Calculated properties

crystal & symmetry & theory & result & expt. \\
\hline
Ag$_{3}$Cs$_{4}$Cl$_{3}$ & #166 & vdW-DF-cx & volumetric mass density 4.31 g/cc; Fermi-level density of states 0.16 per eV per atom & - \\
nadorite (PbSbO$_{2}$Cl) & - & r²SCAN+rVV10 & volumetric mass density 7.10 g/cc; energy relative to competing phases -70 meV per atom; crystal binding energy relative to isolated atoms 4.09 eV per atom & density 7.06 g/cm³ (nadorite, single crystal, calculated from X-ray cell) \\
Li$_{5}$NbSi$_{2}$O$_{9}$·H$_{2}$O & #1 & r2SCAN & volumetric mass density 3.05 g/cc; energy relative to competing phases 103 meV per atom; crystal binding energy relative to isolated atoms 5.23 eV per atom & - \\
LuNi2In7 & I4/mmm & r2SCAN & volumetric mass density 8.65 g/cc; energy relative to competing phases -15 meV per atom; crystal binding energy relative to isolated atoms 3.35 eV per atom; Fermi-level density of states 0.31 per eV per atom & - \\
KZnSO$_{4}$F & #173 & r2SCAN & volumetric mass density 3.00 g/cc; energy relative to competing phases 57 meV per atom; crystal binding energy relative to isolated atoms 4.12 eV per atom & - \\
ThLaB$_{2}$N$_{2}$ & #11 & r2SCAN & volumetric mass density 8.42 g/cc; energy relative to competing phases 25 meV per atom; crystal binding energy relative to isolated atoms 6.61 eV per atom; Fermi-level density of states 0.18 per eV per atom & - \\
PbCaSr & #62 & r²SCAN+rVV10 & volumetric mass density 5.28 g/cc; energy relative to competing phases -33 meV per atom; crystal binding energy relative to isolated atoms 3.18 eV per atom & - \\
VTi$_{3}$C$_{4}$ & #221 & r2SCAN & volumetric mass density 5.14 g/cc; energy relative to competing phases 26 meV per atom; crystal binding energy relative to isolated atoms 7.01 eV per atom; Fermi-level density of states 0.29 per eV per atom & - \\
Mo3BeC4 & R-3m & r2SCAN & volumetric mass density 7.45 g/cc; energy relative to competing phases 137 meV per atom; crystal binding energy relative to isolated atoms 6.42 eV per atom; Fermi-level density of states 0.37 per eV per atom & - \\
Sc3WC4 & I4/mmm & r2SCAN & volumetric mass density 6.53 g/cc; crystal binding energy relative to isolated atoms 6.81 eV per atom; Fermi-level density of states 0.35 per eV per atom & - \\
SbCl$_{5}$ (antimony pentachloride) & #194 & r²SCAN+D4 & volumetric mass density 2.64 g/cc; energy relative to competing phases 22 meV per atom & - \\
ScBeC & P4/nmm & r2SCAN & volumetric mass density 3.22 g/cc; energy relative to competing phases 152 meV per atom; crystal binding energy relative to isolated atoms 5.54 eV per atom; Fermi-level density of states 0.30 per eV per atom & - \\
Mg2PtO4 & Imma & r2SCAN & volumetric mass density 6.60 g/cc; energy relative to competing phases 11 meV per atom; crystal binding energy relative to isolated atoms 4.92 eV per atom & - \\
MgBCH & #29 & r2SCAN & volumetric mass density 2.09 g/cc; energy relative to competing phases 20 meV per atom; crystal binding energy relative to isolated atoms 4.68 eV per atom & - \\
ReO$_{2}$N & #63 & r²SCAN+rVV10 & volumetric mass density 6.18 g/cc; energy relative to competing phases 321 meV per atom; crystal binding energy relative to isolated atoms 5.58 eV per atom & - \\
InCdNi$_{3}$S$_{2}$ & #166 & r2SCAN & volumetric mass density 6.89 g/cc; energy relative to competing phases 28 meV per atom; crystal binding energy relative to isolated atoms 3.78 eV per atom; Fermi-level density of states 0.46 per eV per atom & - \\
RbGeBr$_{3}$ (rubidium germanium bromide) & #148 & r²SCAN+rVV10 & volumetric mass density 3.58 g/cc; energy relative to competing phases 58 meV per atom; crystal binding energy relative to isolated atoms 3.00 eV per atom & - \\
Co3PdN & Pm-3m & r2SCAN & volumetric mass density 9.06 g/cc; energy relative to competing phases -8 meV per atom; crystal binding energy relative to isolated atoms 4.63 eV per atom; Fermi-level density of states 0.77 per eV per atom & - \\
Ga$_{3}$Ir$_{2}$Dy & #191 & PBEsol & volumetric mass density 12.46 g/cc; Fermi-level density of states 0.55 per eV per atom & - \\
GdH2 & Fm-3m & r2SCAN & volumetric mass density 7.16 g/cc; energy relative to competing phases -22 meV per atom; crystal binding energy relative to isolated atoms 3.64 eV per atom; Fermi-level density of states 0.23 per eV per atom & density 7.08 g/cm³ \\
CeCl2F6 & C2 & r²SCAN+rVV10 & volumetric mass density 3.31 g/cc; energy relative to competing phases 146 meV per atom; crystal binding energy relative to isolated atoms 3.69 eV per atom & - \\
Ca2TiGeO6 & P21/c & r2SCAN & volumetric mass density 4.58 g/cc; energy relative to competing phases 20 meV per atom; crystal binding energy relative to isolated atoms 5.95 eV per atom & - \\
Cd2SI2 & R-3m & r²SCAN+rVV10 & volumetric mass density 5.90 g/cc; energy relative to competing phases 54 meV per atom; crystal binding energy relative to isolated atoms 2.41 eV per atom & - \\
ZnRuAc$_{2}$ & #38 & r2SCAN & volumetric mass density 9.13 g/cc; crystal binding energy relative to isolated atoms 3.89 eV per atom; Fermi-level density of states 0.969 per eV per atom & - \\
ScAlSe3 & C2/m & rev-vdW-DF2 & volumetric mass density 4.21 g/cc; energy relative to competing phases 53 meV per atom & - \\
Ti$_{2}$NaO$_{2}$N & #164 & r2SCAN & volumetric mass density 4.50 g/cc; energy relative to competing phases -39 meV per atom; crystal binding energy relative to isolated atoms 5.98 eV per atom; Fermi-level density of states 0.28 per eV per atom & - \\
BiTl$_{5}$O$_{4}$ & #10 & optB86b-vdW & volumetric mass density 10.23 g/cc; energy relative to competing phases 69 meV per atom & - \\
VCdAgO$_{4}$ & #8 & r2SCAN & volumetric mass density 5.79 g/cc; energy relative to competing phases 48 meV per atom; crystal binding energy relative to isolated atoms 4.57 eV per atom & - \\
AlNBr$_{4}$ & #12 & rev-vdW-DF2 & volumetric mass density 3.53 g/cc & - \\
BiLa$_{2}$ & #139 & r²SCAN+rVV10 & volumetric mass density 7.96 g/cc; energy relative to competing phases -32 meV per atom; crystal binding energy relative to isolated atoms 4.60 eV per atom; Fermi-level density of states 0.79 per eV per atom & - \\
Rb$_{2}$O (rubidium oxide) & #62 & r²SCAN+rVV10 & volumetric mass density 4.51 g/cc; energy relative to competing phases 7 meV per atom; crystal binding energy relative to isolated atoms 2.62 eV per atom & Rb2O (Fm-3m): cohesive energy 743 kJ/mol (atomization energy of the solid, per formula unit); Rb2O (fluorite, Fm-3m): density 4.05 g/cm³ (X-ray) \\
Sc$_{2}$Cr$_{3}$O$_{12}$ (scandium chromate) & #230 & r2SCAN & volumetric mass density 2.88 g/cc; energy relative to competing phases 39 meV per atom; crystal binding energy relative to isolated atoms 5.47 eV per atom & - \\